Computed values

r²SCAN+rVV10 run on methylated amorphous SiO2 as a model for SiOCH, with 2.8 Si–CH3 nm⁻² and 1.4 OH nm⁻², reaction OH* + APTES → C9H22NO3Si* + H2O (APTES = (3-aminopropyl)triethoxysilane), cell footprint 1.45 nm² (remark: one patch of a glass that a learned potential made; the slab may have a lower form) finished: net Bader charge of the reacting Si atom at the TS = 3.33 e, net Bader charge of the reacting O atom at the TS = -1.30 e, net Bader charge of the reacting N atom at the TS = -1.44 e, net Bader charge of the reacting H atom at the TS = 0.56 e
r²SCAN+rVV10 run on β-Si3N4(0001) with 6.0 NH2 and 6.0 NH per nm², etch step (*N)2SiF2 + CH2F2(g) → (*N)SiF3 + *N(CH2F) (CH2F2 breaking the Si-N back bond; once the site has reacted with 1 HF; the site also has a dative bond to *NH2), 1.50 nm² cell finished: Bader charge of the reacting Si at the TS = 3.30 e, Bader charge of the reacting N at the TS = -2.14 e, Bader charge of the reacting C at the TS = 0.79 e, Bader charge of the reacting F at the TS = -0.81 e